Simulation summary

DFT-PBE gives Li2MgSn [Fm-3m] a calculated Eg of 0.0 eV.

HSEsol predicts that ScGa2AlO6 [R3] (+3% biaxial strain in the (0001) plane) has a calculated Eg of 4.7 eV.

optB88-vdW predicts that Na2TaNbO6 [P4/mmm] (-3% biaxial strain in the (001) plane) has a calculated Eg of 1.8 eV.

hybrid DFT (HSE06) predicts that Sr2TiN2Br2 [I4/mmm] (at 20 GPa) has a calculated Eg of 1.1 eV.